Calculated properties

* Sr2HfZrO6 (P4mm, no. 99): r²SCAN energy of formation -3.66 eV/atom
* high quartz (SiO2), biaxially strained by +1.6% in the (0001) plane, cell otherwise fixed: Vashishta (force field) lowest optical phonon at the zone centre (negative if imaginary) -86.54 cm⁻¹
* MgCdZn4O6 (Cm, no. 8): PBE+D3(BJ) hole mass (harmonic mean over directions) 0.475 m_e
* VCd2Ge (P4/mmm): PBE energy of formation 0.24 eV/atom